The reaction O-[C3H9Si]* + MoCl5 → O-MoCl4* + [C3H9Si]Cl at a full inhibitor layer of (dimethylamino)trimethylsilane (bound by SiMe3(NMe2) + H* → SiC3H9* + C2H7N; 2.8 per nm²) on a-SiO₂ with a surface OH coverage of 4.1 per nm² (supercell area 1.45 nm², p_gas = 10 Pa) was studied in transition-state theory on HSE06-D3(BJ)//r2SCAN+rVV10 (remark: not checked against measurements; one patch of a glass that a learned potential made; the slab has a lower form; with estimated vibrations), where its Arrhenius activation energy referenced to the adsorbed state at 400 °C equals 1.72 eV, its log10[k(400 °C)/s⁻¹] for the adsorbed precursor state reacting equals -0.7, its log10(k_−1/s⁻¹) for the reverse step at 400 °C equals 2.8 and its log10 of the reactive uptake coefficient at 400 °C equals -12.8.